Computed values

We ran transition-state theory on r²SCAN+rVV10 on the reaction Sr-O + NH3 → Sr-NH2 + H-O of one molecule with one Sr-O bond in SrTiO3 with an amorphous structure (at one 2.54 Å bond picked for a low transition state, with the attacked Sr bonded to 6 O, and the leaving O to 1 Ti and 3 Sr at angles of 98°, 109° and 133° to the bond) (remark: not checked against measurements; a learned potential made the glass; other bonds change too; may be several orders of magnitude too high; the search is unsure in glasses with a metal; the attacked bond doesn't fully break; no tunnelling or back reaction) and found that its log10 rate coefficient (s⁻¹, molecule already at the bond, 25 °C) is 6.0 and its log10 per-bond rate (s⁻¹, equilibrated with 1 bar of gas, 25 °C) is 2.0.